orthorhombic ordered Ru2Si0.5Ge0.5 [Pmn21, no. 31] by PBEsol => average volume per atom 13.2 Å3/atom
tetragonal LaNiRhSn2 [P4/nmm, no. 129] by r2SCAN => average volume per atom 20.9 Å3/atom
HfZr2SiC4 [P3m1] by PET-OMat-S (machine-learned potential) => average volume per atom 15.0 Å3/atom
tetragonal CsRbPdH4 [I-4m2, no. 119] by PBEsol => average volume per atom 22.3 Å3/atom
cubic ordered Sr0.75Ca0.25O [Pm-3m, no. 221] by PBEsol => average volume per atom 16.2 Å3/atom
tetragonal V4TiNbGa4 [P4/m, no. 83] by PBEsol => average volume per atom 14.5 Å3/atom
tetragonal TaNbMoMn [P4mm, no. 99] by PET-OMat-S (machine-learned potential) => average volume per atom 15.7 Å3/atom
Co2Sn3 [P63/mmc] by r2SCAN+rVV10 => average volume per atom 18.1 Å3/atom